First-principles data

| Crystal | Space group | Method | Bulk modulus [GPa] |
|---|---|---|---|
| In<sub>8</sub>As<sub>7</sub>PS<sub>32</sub> | No. 81 | r2SCAN+rVV10 | 24 |
| Ti<sub>2</sub>Pt<sub>3</sub>AlGe<sub>3</sub> (titanium platinum aluminum germanide) | No. 156 | r²SCAN | 159 |
| TaNiGa | F-43m | r²SCAN | 183 |
| AlGeO2(AsO4) | P1 | r2SCAN+rVV10 | 40 |